Calculated properties

Q: What does hybrid DFT (HSE06) give for MnHfSb2 (P-3m1)?
A: The V/N is 24.1 Å³ per atom.

Task: estimate the DFT (r2SCAN) result for Cr₂FeGaN (#123).
Answer: C13 64.54 GPa, C33 295.2 GPa, C44 36.31 GPa, largest atomic spin magnetic moment 2.395 μB, Voigt-Reuss-Hill Poisson ratio ν_VRH 0.256 and polycrystalline longitudinal elastic wave velocity vl 5.115 km s⁻¹

Q: What does DFT (PBEsol) give for Cr₄Ni₃Pd₂Pt (#99) (remark: not the ground state)?
A: The lowest zone-center optical phonon frequency (negative if imaginary) is 58.17 cm⁻¹.

Task: estimate the hybrid DFT (HSE06) result for Co₂Pt (#63) (spins parallel).
Answer: total magnetic moment per atom 1.51 μB per atom